Simulation summary

formula & space group & case & theory & remark & result \\
\hline
Pd$_4$Zr$_3$As$_4$ & I-42m & - & DFT-HSE06 & - & formation energy -0.9 eV/atom \\
ZnIr$_4$Nb$_3$ & P4/mmm & ruthenium substituting for iridium (next to 4 Ir and 8 Nb), 1 in every 16 substituted & DFT-PBEsol & - & substitution energy 0.9 eV \\
Nb4WMo & P2/m & - & DFT-r2SCAN & - & density of states within about 0.4 eV of the Fermi level 0.898 states/eV per atom \\
AlRh$_4$ & I4/m & tin substituting for aluminum, 16.7% Sn-doped & DFT-r2SCAN & - & density of states within about 0.4 eV of the Fermi level 0.923 states/eV per atom \\
layered perovskite TiLaNaO$_4$ & - & (100) face, thickness t = 9.4 Å & MACE-MPA-0 (machine-learned potential) & - & surface energy 0.8 J/m2 \\
RuSrPF & P4/nmm & (100) face, thickness t = 14.0 Å & PBEsol+DMFT & - & largest lasting moment of a d shell in the paramagnet 0.123 μB; largest instantaneous moment of a d shell 1.426 μB; mass enhancement of the quasiparticles 1.106 \\
InSc$_2$N$_3$ & P2/m & mercury substituting for indium, 1 in every 4 substituted & DFT-r2SCAN & - & net spin moment of the cell 1 μB; largest spin moment on one atom 0.193 μB \\
SnHgTlKTe$_4$ & I222 & - & SCAN & - & hole mass (harmonic mean over directions) 0.780 m_e \\
MgNi6As4 & P-6m2 & - & PBEsol+DMFT & - & theoretical band gap 0.0 eV \\
Hg$_2$CdMgSe$_4$ & I-42m & copper substituting for cadmium, 1 in every 4 substituted & PET-MAD-S 1.6 (machine-learned potential) & - & substitution energy 1.4 eV \\
Y4ZnGa3 & Imm2 & (100) surface, 7.9 Å film & DFT-PBEsol & - & surface energy 1.3 J/m2 \\
AgNi$_7$B$_4$ & Immm & near pair & DFT-HSE06 & doubtful: it includes the strain energy of another functional's geometry & interaction energy of the pair (negative for attraction) -0.092 eV \\
Zn$_3$Ni$_2$Sr & P6/mmm & platinum substituting for nickel, 1 in every 12 substituted & DFT-HSE06 & - & substitution energy -1.4 eV \\
ordered Si$_{0.5}$Ge$_{0.25}$Sn$_{0.25}$ & Fmm2 & (010) face, 19.4 Å slab, dangling bonds saturated with H & DFT (LDA) & - & electron affinity 4.2 eV \\
CoFe$_4$Mn$_3$ & C2/m & neutral hydrogen in an interstitial position, simulation box of 32 atoms & DFT-r2SCAN & doubtful: the cell may not be fully relaxed & largest shift of a host atom 0.189 Å \\
stibnite antimony trisulfide & - & vanadium substituting for antimony (3-fold site), 1 in every 16 substituted & PBEsol+DMFT & - & largest lasting moment of a d shell in the paramagnet 2.118 μB; largest instantaneous moment of a d shell 2.410 μB \\
Ba2Bi3SbO8 & Cm & - & rev-vdW-DF2 & - & volume 20 Å³/atom \\
PdK$_2$F$_3$Br & Amm2 & (010) face, thickness t = 19.8 Å & DFT-PBEsol & - & electron affinity 3.9 eV \\
Pd$_2$Pt$_3$Ba$_8$ & C2/m & (110) face, thickness t = 22.9 Å & BEEF-vdW & doubtful: it includes the strain energy of another functional's geometry & surface energy 0.4 J/m2 \\
CaCuF6 & R-3 & neutral H interstitial, 32-atom cell, from the pure elements & DFT-HSE06 & doubtful: it includes the strain energy of another functional's geometry & formation energy -4.2 eV \\
CuHf$_6$Te$_2$ & P-62m & - & DFT-PBEsol & - & lowest optical phonon at the zone centre (negative if imaginary) 82.94 cm⁻¹ \\
MoRu2Ni & Imm2 & (100) surface, 8.1 Å film & DFT-HSE06 & - & theoretical band gap 0.0 eV \\
La2CoNiO5 & P-1 & - & DFT-PBEsol & doubtful & volume 12 Å³/atom \\
AlGa$_5$P$_5$Sb & Pmm2 & neutral gallium antisite on the phosphorus site (site 2 of 5), simulation box of 24 atoms & DFT-PBEsol & doubtful & net spin moment of the cell 0.323 μB; largest spin moment on one atom 0.051 μB \\
Ba2CrNbO6 & Fm-3m & - & rVV10 & not the ground state & theoretical widest gap near the Fermi level 0.824 eV; theoretical gap between filled and empty levels 0.824 eV \\
Cu$_2$PtMn & I4/mmm & (100) face, thickness t = 5.5 Å & PBEsol+DMFT & - & largest lasting moment of a d shell in the paramagnet 4.048 μB; largest instantaneous moment of a d shell 4.114 μB \\
strontium monofluorophosphate (SrPO$_3$F) & P2$_1$/c & neutral oxygen vacancy (site 2 of 3), 24-atom cell, μ$_i$ = μ$_i$(pure element) & DFT-HSE06 & doubtful: it includes the strain energy of another functional's geometry & formation energy 4.6 eV \\
Bi$_2$Sb$_2$Se$_3$Te$_3$ & P2/m & sheet, 2-layer & DFT (LDA) & - & electron affinity 5.1 eV \\
Y$_2$OS$_2$ & P2$_1$/c & - & r2SCAN+rVV10 & - & theoretical smallest direct gap 2.995 eV \\
CaFeNiSi2 & I-4m2 & - & DFT (LDA) & doubtful: it includes the strain energy of another functional's geometry & formation energy -0.7 eV/atom \\
Pd3Se & Cmcm & (100) surface, 7.7 Å film & DFT-r2SCAN & - & mean distance to the nearest neighbour 2.396 Å; distance between the film's outermost nuclei 6.425 Å; shortest distance between two atoms 2.358 Å \\
Mo$_4$W$_3$Nb$_2$ & P-3m1 & (11-20) face, thickness t = 4.5 Å & DFT-HSE06 & doubtful: it includes the strain energy of another functional's geometry & surface energy 3.2 J/m2 \\